DFT results

1. BaBi2As2 in R-3m: HSE06 calculated band gap with spin-orbit coupling 0.00 eV
2. MnGaIrO6 in C2/c: r²SCAN+U volume 10.3 Å³ per atom
3. Sc4Ru2RhSn in R-3m: r2SCAN electrons per atom (filled shells, Sn 5s) 1.3, band centre from the Fermi level (filled shells, Sn 5s) -8.29 eV, electrons per atom (filled shells, Sn 5p) 3.1, band centre from the Fermi level (filled shells, Sn 5p) -3.07 eV
4. CaAg8Zn4 in I4/mmm: r2SCAN nearest neighbours (Zn–Zn) 2.60 Å, nearest neighbours (Ag–Zn) 2.69 Å, nearest neighbours (Ag–Ag) 2.82 Å, nearest neighbours (Ca–Ag) 3.25 Å
5. LaGa2Al6 in P4/mmm: r2SCAN electrons per atom (filled shells, Ga 4p) 2.2, band centre from the Fermi level (filled shells, Ga 4p) -3.18 eV, electrons per atom (filled shells, Al 3p) 2.0, band centre from the Fermi level (filled shells, Al 3p) -4.16 eV
6. MnFeF4 in Pnc2: r²SCAN+U shifted to the HSE06 gap onset of direct absorption at 1 per μm 5.19 eV, calculated onset above band gap 1.70 eV, onset of direct absorption at 10 per μm 6.63 eV, direct absorption at 589 nm 0.00 per μm, efficiency of an ideal solar cell 0.5 μm thick by direct absorption 0.0 %
7. RhP3O9 in Cc: r²SCAN with spin–orbit coupling r2SCAN gap with the coupling 2.40 eV
8. Ni14GaAl in P4/mmm: r2SCAN mean Bader basin volume (Ni) 11.2 Å³, mean Bader basin volume (Ga) 10.9 Å³, mean Bader basin volume (Al) 5.0 Å³
9. C20H34N2NiO4P2S4 in P-1: r²SCAN+rVV10 net moment 0.03 μB per atom
10. Ba2Au3Zn4Bi in P-4m2: r2SCAN states at the Fermi level per eV per atom of its element (Ba 5d) 0.65, states at the Fermi level per eV per atom of its element (Au 5d) 0.048, states at the Fermi level per eV per atom of its element (Zn 3d) 0.006, states at the Fermi level per eV per atom of its element (Bi 6s) 0.034, states at the Fermi level per eV per atom of its element (Bi 6p) 0.40
11. VAlB4 in P6/mmm: r2SCAN states at the Fermi level per eV per atom of its element (V 3d) 0.64, states at the Fermi level per eV per atom of its element (Al 3p) 0.024, states at the Fermi level per eV per atom of its element (B 2p) 0.060
12. Zr2Cu3Ga in Fmmm: r2SCAN resistivity times mean free path along worst axis 22.3 ×10⁻¹⁶ Ω m²
13. SrScHfPt2 in I-4m2: r2SCAN mean interband ε2 from 800 to 2500 nm 27
14. C17H13BrN4O2S in P-1: r²SCAN+rVV10 electrons per atom (filled shells, N 2p) 3.6, band centre from the valence band top (filled shells, N 2p) -5.12 eV, electrons per atom (filled shells, S 3p) 3.8, band centre from the valence band top (filled shells, S 3p) -3.84 eV, electrons per atom (filled shells, Br 4p) 5.0, band centre from the valence band top (filled shells, Br 4p) -2.69 eV
15. Sc2Rh5BeB2 in P4/mbm: r2SCAN plasma frequency 3.26 eV, rms Fermi velocity 3.63 ×10⁵ m/s, resistivity times mean free path 18.1 ×10⁻¹⁶ Ω m², lowest plasma frequency 3.04 eV, highest plasma frequency 3.67 eV, resistivity times mean free path along best axis 14.1 ×10⁻¹⁶ Ω m²
16. Mn2AsO6 in P321: HSE06 calculated band gap 0.56 eV
17. Li4Cr2Sn3V3O16 in P1: r²SCAN+U energy of formation -2.23 eV per atom
18. YMgNi2 in Amm2: r2SCAN colour CIELAB (L*) 79, colour CIELAB (a*) 1, colour CIELAB (b*) 4, colour CIELAB (C*) 4
19. WMoCr2 in P4/mmm: r2SCAN log moment slope with log volume 15.5, hydrostatic bulk modulus 263 GPa
20. Ta3Nb4W in P4/mmm: r2SCAN (remark: metallic, and in good metals electrons carry most of the heat) bulk over shear modulus 4.09, longitudinal sound speed 4.55 km/s, transverse sound speed 1.95 km/s, mean sound speed 2.21 km/s, Debye temperature 252 K, minimum lattice thermal conductivity 0.69 W/(m K)
21. C14H18O7 in P2_1: r²SCAN+rVV10 energy of formation -0.39 eV per atom
22. La2Ru3Al in P6_3/mmc: r2SCAN site moments (La) -0.09 μB, site moments (Ru) 0.79 μB, site moments (Al) -0.03 μB
23. TaVMo in P4/nmm: r2SCAN permittivity at 633 nm (ε1) -0.92, permittivity at 633 nm (ε2) 27
24. PbPd2O4 in I4_1/a: r2SCAN bulk modulus 127 GPa
25. YCu6Al6 in Immm: r2SCAN electrons per atom (filled shells, Y 4d) 2.6, band centre from the Fermi level (filled shells, Y 4d) -2.49 eV, electrons per atom (filled shells, Cu 3d) 9.7, band centre from the Fermi level (filled shells, Cu 3d) -3.73 eV, electrons per atom (filled shells, Al 3p) 2.4, band centre from the Fermi level (filled shells, Al 3p) -3.82 eV
26. Cu2MnTi3(PO4)6 in P1: HSE06 sizes of the largest moments within atomic spheres (Mn) 3.31 μB, sizes of the largest moments within atomic spheres (Cu) 0.60 μB
27. CsCu2I2Cl in P2_1/m: r²SCAN+rVV10 electrons per atom (filled shells, Cs 5p) 6.0, band centre from the valence band top (filled shells, Cs 5p) -8.45 eV, electrons per atom (filled shells, Cu 3d) 9.9, band centre from the valence band top (filled shells, Cu 3d) -1.44 eV, electrons per atom (filled shells, I 5p) 5.5, band centre from the valence band top (filled shells, I 5p) -3.08 eV
28. La2PdAg in P21/m: r2SCAN interband ε2 (3 eV) 9.9, interband ε2 (5 eV) 5.9
29. CaCu5 in P6/mmm: r2SCAN reflectance (450 nm) 56 %, reflectance (550 nm) 64 %, reflectance (633 nm) 65 %, reflectance (650 nm) 69 %
30. URhPO in P4/nmm: r2SCAN energy of formation -2.04 eV per atom
31. Sc2Rh5B4 in Fmmm: r2SCAN field gradient Vzz (Sc) -2.03 ×10²¹ V/m², field gradient's asymmetry (Sc) 0.83, quadrupole coupling size (Sc) 10.8 MHz, highest NQR line (Sc) 2.14 MHz, field gradient Vzz (B) 0.93 ×10²¹ V/m², field gradient's asymmetry (B) 0.89
32. CaCuCrS3 in P21/m: r2SCAN electron mass (along b) 1.0 m_e, electron mass (along c) 7.1 m_e, electron mass (normal to the bc plane) 12 m_e